First-principles data

Crystal  Symmetry  System  Method  Remark  Result
β-silicon nitride  P63/m  O_N center, charge -2, spin 1/2, on the N site with 3 Si at a mean 1.74 Å, about C1 symmetry, nucleus: Si with 4 N at 1.73 to 1.74 Å, 3.1 Å from the atom with the most spin  DFT-HSE06  this charge is never the stable one  net spin within the atom's Voronoi cell 0.016 electrons; atomic s spin population ρs (PAW sphere) 0.006 electrons; site-projected net spin of p character (PAW sphere) 0.008 electrons; atomic d spin population ρd (PAW sphere) 0.001 electrons
diamond cubic silicon  -  Mg_Si center, charge +1, spin 3/2, about Td symmetry, nucleus: Si with 3 Si at 2.33 Å and 1 Mg at 2.59 Å, 2.59 Å from the atom with the most spin, mean of 4 alike  r2SCAN on HSE06 geometries  a mean over unlike nuclei or directions  net spin within the atom's Voronoi cell 0.280 electrons